clean monoclinic HfO2(-111) surface, O atom (in C2H3O2; bonded to C, and to Hf of the surface; one of 2 alike) of reacted acetic acid (split into C2H3O2 (on Hf) and H (on O)), coverage 0.76 per nm² / HSE06 ΔSCF on r2SCAN+rVV10 geometries (remark: its lab check passed, but had no case like this; other products may be lower) / core-level O 1s binding energy (from the vacuum level of the adsorbate-free surface, calibrated to one measured line) 537.25 eV / core-level O 1s binding-energy shift (relative to the substrate's own line) 1.77 eV
amorphous InGaZnO4 of low density (5.53 g/cm³), Ga atom (bonded to 4 O at 1.79 to 1.89 Å), defect-free, quenched sample 5 / r2SCAN with semicore states (remark: such values missed their lab check; a learned potential made the glass) / quadrupole coupling C_Q of ⁷¹Ga -20.1 MHz
aqueous cleavage of the Si-O bond of SiF2-O in the ring SiF2O(SiH2O)3 (a cluster model of SiO2) by F⁻, 3 further explicit waters, etchant at 1 mol/L, associative path / ωB97M-V/SMD//B3LYP-D4 (remark: this method missed its lab check) / Gibbs energy barrier at 25 °C (largest rise from the reactants or any minimum reached first) 51.4 kJ/mol / log10 of the Eyring rate per bond in s⁻¹ (25 °C, 1 mol/L of etchant) 3.8 / log10 of the second-order Eyring rate constant per bond in L mol⁻¹ s⁻¹ (25 °C, dilute limit) 6.8
zinc blende cadmium sulfide (F-43m), As at an interstitial site (As_i) / r2SCAN with HSE06 band edges (remark: a lower state may be missing; the guest may have taken a host atom's site; an unsure finite-size correction; a charge may not be stable) / transition level above valence band (+3/+2) 0.64 eV / transition level below conduction band (+3/+2) 1.46 eV